First-principles data

According to r2SCAN, Ta14WRu (space group No. 65) (remark: metallic, and in good metals electrons carry most of the heat) has a Pugh ratio (K/G) of 3.00, a longitudinal acoustic velocity of 4.32 km/s, a sound velocity vT (shear mode) of 2.08 km/s, a mean acoustic wave velocity of 2.34 km/s, a θD of 268 K and a minimum lattice thermal conductivity κ_min of 0.70 W/(m·K).

At the r2SCAN+rVV10 level, C12H32O22Yb2 (space group No. 2) shows a Pugh ratio (K/G) of 2.27, a longitudinal acoustic velocity of 3.93 km/s, a sound velocity vT (shear mode) of 2.07 km/s, a mean acoustic wave velocity of 2.31 km/s, a θD of 338 K and a minimum lattice thermal conductivity κ_min of 1.1 W/(m·K).